First-principles data

Cu2Sb-type MnAlGe [P4/nmm] | PET-OMat-S (machine-learned potential) (remark: without LO-TO splitting) | highest-frequency Γ mode without LO–TO splitting: 328 cm⁻¹